First-principles data

1. Mg6SeTe5 (#8): PET-MAD-S 1.6 (machine-learned potential) ΔHf -1.14 eV/atom
2. CeLaTa2Te2 (#99): SevenNet-l3i5 (machine-learned potential) ΔHf -0.41 eV/atom
3. Pt6GeSi2 (P-6): PET-OMAD-S (machine-learned potential) ΔHf -0.58 eV/atom
4. Ge7Si5 (#156): PET-OMat-S (machine-learned potential) ΔHf 0.02 eV/atom
5. HfSnSe4 (Cmmm): PBE ΔHf -0.65 eV/atom
6. ordered In0.25Ga0.25Al0.5Sb (#1), P1 ordering, 50% unlike pairs: revTPSS (remark: doubtful: it includes the strain energy of another functional's geometry) ΔHf -0.06 eV/atom
7. Cu2NiAg (#160): PBEsol ΔHf 0.14 eV/atom
8. CuSnO2, atomically thin sheet: PBEsol ΔHf -0.83 eV/atom
9. Pb4C3Ge (#186): PBEsol (remark: doubtful: it includes the strain energy of another functional's geometry) ΔHf 1.25 eV/atom
10. SnBi2Te4 (#119): PET-MAD-S 1.6 (machine-learned potential) ΔHf -0.17 eV/atom; vs measured: SnBi2Te4 (R-3m): formation enthalpy -170.5 kJ/mol (298 K, EMF)
11. HfWO4 (#7): LDA ΔHf -3.04 eV/atom
12. RbLaSi4 (#47): LDA (remark: doubtful: it includes the strain energy of another functional's geometry) ΔHf -0.25 eV/atom